Calculated properties

bare W(110) slab, reaction HfCp(NMe2)3 → C11H22HfN3* + H* (by C-H scission; HfCp(NMe2)3 = (cyclopentadienyl)tris(dimethylamido)hafnium) at a full inhibitor layer of benzenethiol (bound by PhSH → C6H5* + S* + ½ H2; 2.0 per nm²), less one molecule per cell,, surface cell area 1.48 nm², p = 10 Pa by transition-state theory on optB88-vdW//r²SCAN+rVV10 (remark: not checked against measurements; with estimated vibrations) → Arrhenius activation energy of the reaction from the adsorbed state at 250 °C 0.50 eV, lg(k/s⁻¹) for the reaction starting from the adsorbed state, 250 °C 8.3, lg(k_rev/s⁻¹), T = 250 °C 5.0, log10 of the fraction of impinging molecules that react at 250 °C -1.9
In-Ga-O in the amorphous phase (In:Ga at. ratio 3:1), O atom (bonded to 2 In and 1 Ga; 2.74 Å from the defect) at an O vacancy (charge 0; the missing O was bonded to 3 In and 1 Ga; nearest metals In at 1.9 Å, In at 2.2 Å, In at 2.5 Å, Ga at 3.1 Å and Ga at 3.5 Å) by HSE06 on r²SCAN geometries (remark: such values missed their lab check; a learned potential made the glass; it may ionize in a larger cell; includes a lasting rearrangement of the glass) → C_Q(¹⁷O) 5.84 MHz
an isolated pair of neutral Si and Ru atoms, lowest electronic state found, spin-unrestricted by scalar-relativistic r²SCAN → expectation value of S² at a separation of 0.2 Å 2.05, expectation value of S² at a separation of 0.25 Å 2.04, expectation value of S² at a separation of 0.3 Å 2.03, expectation value of S² at a separation of 0.35 Å 2.10, expectation value of S² at a separation of 0.4 Å 0.00, expectation value of S² at a separation of 0.45 Å 0.00
gas-phase dissociative electron attachment e⁻ + Ir(C5Me5)(C2H4) → Ir(C2H4) + C5Me5⁻ by ωB97M-V//ωB97X-D3(BJ) (remark: not checked against measurements) → thermodynamic threshold energy at 0 K 2.77 eV
amorphous phase of In-Ga-Zn-O with 1:1:2 cation stoichiometry, Ga atom (neighbours O at 1.84, 1.87 and 1.88 Å; H at 1.56 Å; nearest metal Zn at 2.94 Å; 1.56 Å from the defect) at interstitial H (charge -1; as H on metal; nearest metals Ga at 1.6 Å, Ga at 2.4 Å, In at 2.4 Å, Zn at 2.5 Å and Zn at 3.2 Å) by r²SCAN (remark: not checked against measurements; a learned potential made the glass; usually not the lowest form at this charge; without the cell's charged background, about 0.2 eV higher per unit of positive charge; with the core hole its sign may differ) → initial-state contribution to the Ga 1s binding energy shift from the average over Ga atoms in the defect-free film -0.13 eV, initial-state contribution to the Ga 1s binding energy shift, referenced to the same atom with no defect present 0.08 eV
Ru(0001) with one hcp-bound O atom per four top-layer Ru atoms (2×2 periodicity), surface Ru atom (bonded to H and 9 Ru, and to Si of the adsorbate; 1.1 Å below the adsorbate-free surface's top heavy atom; one of 4 alike) beside reacted Si2H6 (split into 2 × SiH2 (on O and Ru) and 2 × H (on Ru)), adsorbed at an areal density of 0.99/nm² by RPBE ΔSCF on r²SCAN+rVV10 geometries (remark: its lab check passed, but had no case like this; other products may be lower) → Ru 3d5/2 binding energy (referenced to the Fermi level, calibrated to one measured line) 279.75 eV, ruthenium 3d5/2 core-electron binding energy shift (ΔCEBE) from the same level in the substrate -0.24 eV
aluminum-substituted HfO2 in the ferroelectric o-phase (Pca21) with a cation doping level of 6.25%, a compensating vacancy concentration of 1.56% of O sites and sequential dopant filling of adjacent (001) cation layers, mechanically free, Hf30Al2O63 cell, homogeneous polarization reversal along the pathway through the tetragonal polymorph by HSE06 on r²SCAN+rVV10 geometries (remark: not checked against measurements; the tetragonal structure is distorted) → barrier height for polarization switching 63.0 meV per formula unit
single aluminum atom on the (0001) face of titanium by r²SCAN+rVV10 (remark: this method missed its lab check on barriers) → activation energy for adatom hopping along the easiest direction 0.027 eV
ZnEt2 adsorbed on bare amorphous InGaZnO4, not dissociated, surface concentration 0.86E14 cm-2 by RPBE-D3//r²SCAN+rVV10 (remark: not checked against measurements; one small patch, and a learned potential made the glass; at best metastable, as a reacted form is lower in r2SCAN+rVV10) → binding energy to the surface (negative if bound) -1.34 eV
gaseous CrOCl⁺, triplet, cation of: chlorooxochromium by r²SCAN-D4//ωB97X-D3(BJ) (remark: the singlet is spin-contaminated, so the true gap is probably about twice this; a ground state's spin is unsure) → electronic energy of the singlet state with respect to the triplet state 0.26 eV
amorphous SiO2 with 4.1 OH/nm², bis(diethylamino)silane adsorbed, surface cell area 1.45 nm², p = 10 Pa by transition-state theory on rev-vdW-DF2//r²SCAN+rVV10 (remark: not checked against measurements; one patch of a glass that a learned potential made; the reference surface relaxed to a lower form; the slab has a lower form) → lg θeq for molecular adsorption at 250 °C, with no reactions considered -5.5
bare Ir(111), N atom (in C9H17N2Zr; bonded to 2 C and Zr, and to Ir of the surface; one of 2 alike) of reacted ZrCp(NMe2)3 (split into C9H17N2Zr (on Ir) and C2H6N (on Ir)), coverage 0.98 per nm² by RPBE ΔSCF on r²SCAN+rVV10 geometries (remark: not checked against measurements; other products may be lower) → N 1s core-level shift with respect to N bound to 2 C and Zr in gaseous ZrCp(NMe2)3 after adding the adsorbate-free surface's work function 1.15 eV
Si-I, point defect W_i by DD-RSH-CAM (remark: a lower state may be missing; this method missed its lab check on levels) → ZPL of the conduction-band-to-defect transition (initial charge state +1) 0.74 eV, reorganisation energy λ for electron capture by a centre of charge +1 0.10 eV, mean phonon energy Eph for capture of an electron by the +1 charge state 36 meV, lower limit of the Huang-Rhys parameter for electron capture at q = +1 2.8, configuration-coordinate crossing-point barrier for electron capture by the +1 charge state 1.03 eV, luminescence peak if a centre of charge +1 captures an electron radiatively 0.64 eV
bare Cu(111) slab, reaction HfCp(NMe2)3 → C11H22HfN3* + H* (by C-H scission; HfCp(NMe2)3 = (cyclopentadienyl)tris(dimethylamido)hafnium) at a full inhibitor layer of pyridine (bound by pyridine → C5H4N* + ½ H2; 4.7 per nm²), 1.48 nm² supercell by r²SCAN+rVV10 (remark: not checked against measurements; the inhibitors move aside, over an unknown barrier) → ETS relative to the separated reactants 2.04 eV, ETS − EIS, with the adsorbed state as initial state (IS) 2.69 eV, transition-state destabilization by the inhibitor (positive if raised), inhibited minus uninhibited surface at their respective best sites 2.68 eV
ruthenium at the Σ13 (510)[001] symmetric tilt boundary of body-centered cubic Mo, one segregated atom for every 0.76 nm² of boundary by RPBE (remark: the same calculation in r2SCAN missed its lab check) → minimum segregation energy over all sites, relative to a substitutional site in bulk Mo (negative if bound) -0.81 eV
K3Hg11 (Immm), r2SCAN structure, axes a < b < c by GGA-PBEsol → vF (Fermi-surface average) 6.42 ×10⁵ m/s